Computed values

At the GGA-PBEsol level, Sr₆Se₂Te₃S (Cm) (remark: doubtful: it relaxed to a cell whose proportions differ from the given one's by over 8%) shows an electron effective mass of 0.36 m₀.

At the r²SCAN+D4 level, a sheet of BiSbSe3 (Pmn21) (2 layers) shows an electron effective mass of 0.19 m₀.

According to r²SCAN, BeAg₂SiTe₃Se (P1) has an electron effective mass of 0.31 m₀.

At the GLLB-SC level, Sr₂CdBiSb (Cmc2₁) shows an electron effective mass of 0.06 m₀.

According to TASK, Ra2TeH2 (I4/mmm) has an electron effective mass of 0.44 m₀.

According to LDA, Ba2MgS2I2 (I4/mmm) has an electron effective mass of 0.47 m₀.

According to rVV10, a nanosheet of Ge₂ZrF₈ (C2/m) (layer count 3) (remark: doubtful) has an electron effective mass of 2.07 m₀.

At the LDA level, Mg₃HfTi₂N₆ (C2/m) (remark: doubtful) shows an electron effective mass of 0.40 m₀.